- Ta-Cu compound TaCu (P-6m2, hexagonal): DFT (PBE) unit-cell edge length a 2.801 Å, c 4.619 Å, D_calc 12.93 g/cm^3, average nearest-neighbor distance 2.801 Å, min. internuclear distance 2.801 Å
- ZnSnSb2 (I-42d), (110) surface, 4.4 Å film: DFT (PBE) (remark: doubtful: it includes the strain energy of another functional's geometry) surface formation energy 0.37 J m⁻²
- Si6Ge5Sn (P3m1): r2SCAN meta-GGA calculated occupied-unoccupied gap 0.086 eV
- Bi2MnFeO6 (R3): DFT (PBEsol) V/N 11.7 Å³ per atom
- MgZnSi2O6 (C2/c, monoclinic): PBE+D3(BJ) calculated energy gap 4.30 eV
- Lu (P6_3/mmc, hexagonal), (0001) surface, 21.9 Å thick film: r2SCAN meta-GGA (remark: doubtful: it includes the strain energy of another functional's geometry) surface formation energy 1.29 J m⁻²
- NiAl2 (Immm), (001) surface, 4.0 Å film: DFT (PBEsol) vacuum work function 4.19 eV
- CaZn2Si2 (Imm2), (100) surface, 6.1 Å film: PBE+D3(BJ) N(E) within ~0.2 eV of E_F 0.374 states/eV per atom